Simulation summary

ordered In0.5Al0.5S (space group Pnma, no. 62)
functional: r2SCAN+rVV10
V/N: 23.7 Å³ per atom

vanadium hafnium selenide (VHf2Se6) (space group P-31m, no. 162)
functional: rVV10
V/N: 24.1 Å³ per atom